{"formula": "SrSiP", "sg": "P4/nmm, no. 129", "xc": "PBEsol", "formation energy from the elements [eV/atom]": -0.57}
{"formula": "Ta2Cr3Mn", "sg": "R-3m, no. 166", "xc": "MACE-MPA-0 (machine-learned potential)", "formation energy from the elements [eV/atom]": -0.17}
{"formula": "Hf3PtSe8", "sg": "P-3m1, no. 164", "xc": "HSE06+D3(BJ)", "formation energy from the elements [eV/atom]": -1.26}
{"formula": "In2AlP2As", "sg": "I-4m2, no. 119", "xc": "PET-OMat-S (machine-learned potential)", "formation energy from the elements [eV/atom]": -0.34}
{"formula": "Nb3MoSi2Ge2", "sg": "Pmm2", "xc": "LDA", "formation energy from the elements [eV/atom]": -0.30}
{"formula": "CoCu5", "sg": "Cmmm, no. 65", "xc": "LDA", "remark": "doubtful: it includes the strain energy of another functional's geometry", "formation energy from the elements [eV/atom]": 0.14}
{"formula": "TiTaZnC", "sg": "R3m, no. 160", "xc": "PBEsol", "formation energy from the elements [eV/atom]": -0.51}
{"formula": "ordered TaIn0.5Al0.5", "sg": "I-4m2, no. 119", "xc": "r2SCAN", "formation energy from the elements [eV/atom]": 0.03}
{"formula": "ordered GaAs0.8Sb0.2", "sg": "Cm, no. 8", "xc": "HSE06", "formation energy from the elements [eV/atom]": -0.40}
{"formula": "LiBaN", "sg": "P42/mmc", "xc": "PET-OMat-S (machine-learned potential)", "formation energy from the elements [eV/atom]": -0.41}
{"formula": "Ti3Si", "sg": "I4/mmm", "xc": "r2SCAN", "formation energy from the elements [eV/atom]": -0.45}
{"formula": "MnRh2Al3", "sg": "P4/mmm, no. 123", "xc": "LDA", "remark": "doubtful: it includes the strain energy of another functional's geometry", "formation energy from the elements [eV/atom]": -0.74}
{"formula": "AlSb", "expt.": "formation enthalpy -50.4 kJ/mol (298 K)", "xc": "PBEsol", "formation energy from the elements [eV/atom]": -0.12}
{"formula": "BaSrZnAl", "sg": "R3m", "xc": "LDA", "formation energy from the elements [eV/atom]": -0.13}
{"formula": "CsPdCl3", "sg": "C2/m, no. 12", "xc": "HSE06", "formation energy from the elements [eV/atom]": -1.30}
{"formula": "MgSnSeO6", "sg": "P312, no. 149", "xc": "SevenNet-l3i5 (machine-learned potential)", "formation energy from the elements [eV/atom]": -1.34}